We ran HSE06 on Mg2ZnO3 (Cmc21) and found that its computed lowest direct bandgap is 4.267 eV.